WMoTe3Se, freestanding sheet; PW91 (remark: doubtful: it includes the strain energy of another functional's geometry); mixing energy relative to isostructural WMoSe4 and WMoTe4 sheets: 13.53 meV per atom